{"compound": "orthorhombic NiNaC2", "space_group": "Amm2", "method": "DFT (r2SCAN)", "volume per atom [A^3/atom]": 12.6}
{"compound": "(01-15)-oriented rhombohedral GaGe6Te8 surface", "space_group": "R-3", "method": "r2SCAN+rVV10", "surface energy γ [J m-2]": 0.24}
{"compound": "orthorhombic CoLa3", "space_group": "Pnma", "method": "DFT (PBEsol)", "bulk modulus K [GPa]": 39}
{"compound": "tetragonal ordered Cd0.8Zn0.2S", "space_group": "I-4", "method": "DFT (r2SCAN)", "calculated band-gap energy [eV]": 1.69}